We ran a mean-field microkinetic model on rev-vdW-DF2 (worse than guessing on published processes) on thermal ALD of TiSi on Si-terminated TiSi(210) (axes b < c < a) from Ti(C6H6)2, then SiH2Cl2 (doses: 10 Pa for 2 s then 100 Pa for 10 s, with 5 s purges) (remark: this model missed its lab check; the model has no sink for the precursor's carbon, so any that stays limits growth; some by-products' volatility is assumed; no growth of TiSi, with solid SiC favoured; that may be false, as this functional puts deposition too far uphill; not yet steady) and found that its net Si growth per cycle at 400 °C is 0.0053 atoms/nm² and its net Ti growth per cycle at 400 °C is 0.00 atoms/nm².